Computed values

Crystal; Symmetry; Case; Method; Remark; Result; measured
Rh3W; P6_3/mmc; Fe on the Rh site, 1 in every 18 substituted; r²SCAN; -; "lattice parameter a 5.453 angstrom; lattice parameter c 4.338 angstrom; avg. dopant–NN distance (12 neighbors) 2.684 angstrom; relative change in mean atomic volume -0.496 %"; -
ordered inverse spinel TiMg2O4; -; -; HSE; -; "lattice parameter a 5.970 angstrom; lattice parameter c 8.387 angstrom"; a = 5.974, c = 8.414 Å (tetragonal qandilite, low-temperature form synthesized at 773 K)
AlGa6P3As4; Cm; Pb on the Ga site (site 3 of 6), 1 in every 18 substituted; r²SCAN; -; substitutional energy 2.16 eV; -
NiAs-type BaO; P6_3/mmc; -; HSEsol; -; theoretical energy band gap 3.73 eV; BaO (cubic, Fm-3m): band gap = 3.8 eV (300 K)
GaCoCr4S8; F-43m; -; r2SCAN+rVV10; -; max. atomic spin moment m_s 2.828 μ_B; -
wurtzite-derived MgGeN2; -; As on the Mg site, dopant: As, 12.5%; r2SCAN+rVV10; -; "total spin moment per cell 1 μ_B; max. atomic spin moment m_s 0.234 μ_B"; -
K2AuCoO4; Pm; Ni substituting for Co, 1 in 4; WC; doubtful; theoretical largest gap near E_F 0.286 eV; -
RaBe2P2; I4/mmm; (100) surface, 5.6 Å film; HISS; -; theoretical energy band gap 0.63 eV; -
Zn3Ir2Ti3(10-10); P-62m; thickness t = 18.1 Å; rev-vdW-DF2; doubtful: it includes the strain energy of another functional's geometry; surface energy γ 2.43 J/m²; -
La3ScO6; Amm2; neutral Sc-on-La antisite (site 2 of 2), 30-atom cell, from the pure elements; AM05; doubtful: it includes the strain energy of another functional's geometry; formation energy E_f 0.78 eV; -
AlTaB(100); Cmcm; thickness t = 4.9 Å; HSE; -; theoretical energy band gap 0.00 eV; -
Co10RhIr5; C222; -; r²SCAN; -; theoretical energy band gap 0.00 eV; -
FeHgC4N4S4; I-4; -; PBEsol+DMFT; -; "maximum long-time d-shell magnetic moment in the paramagnetic phase 3.717 μ_B; max. d-shell μ_inst 3.766 μ_B"; -
B6C; R-3m; -; LDA; -; N(E) within ~0.4 eV of E_F 0.164 states/eV per atom; -
Rh2LaP2; P4/nmm; neutral missing Rh atom (5-fold site), 40 atoms per supercell, pure elements as reference; HSE; doubtful: it includes the strain energy of another functional's geometry; formation energy E_f 2.90 eV; -
Ti3Ga; Pm-3n; Ge substituting for Ga, 1 in 8; HSE; -; N(E) within ~0.4 eV of E_F 0.936 states/eV per atom; -
Sc4Zn3Al; R-3m; neutral Sc vacancy (14-fold site), 32-atom cell, from the pure elements; PET-MAD-S 1.6 (machine-learned potential); -; formation energy E_f 2.32 eV; -
Sc4C2Bi; R-3m; Cd on the Bi site, 1 in every 4 substituted; optB88-vdW; -; N(E) within ~0.4 eV of E_F 0.670 states/eV per atom; -
Pt2YLa; Amm2; -; PET-OMAD-S (machine-learned potential); -; "Voigt–Reuss–Hill shear modulus 22.29 GPa; Hill-averaged Young's modulus 61.89 GPa; ν (Hill average) 0.388; longitudinal acoustic velocity (polycrystalline average) 3.307 km/s; aggregate shear-wave velocity V_S 1.413 km/s; Debye temperature from elastic constants 167.2 K"; -
Pt2Si; I4/mmm; Pb substituting for Pt, 1 in 16; HSE; -; N(E) within ~0.4 eV of E_F 0.251 states/eV per atom; -
La14YAl; P4/mmm; neutral La vacancy (site 1 of 5), 32-atom cell; HSE; -; N(E) within ~0.4 eV of E_F 1.191 states/eV per atom; -
Ag3CsSe2(100); C2/m; thickness t = 7.6 Å; sX-LDA; -; valence band maximum below the vacuum level 4.26 eV; -
Sn3Rh9Y3Si2; P-62m; neutral missing Si atom, 34 atoms per supercell, pure elements as reference; r2SCAN+D3(BJ); -; formation energy E_f 3.33 eV; -
PdPtTe2Se2; Pc; I on the Te site (next to 1 Pd, 2 Pt and 1 Se), 1 in every 8 substituted; HSE; doubtful: it includes the strain energy of another functional's geometry; substitutional energy 0.62 eV; -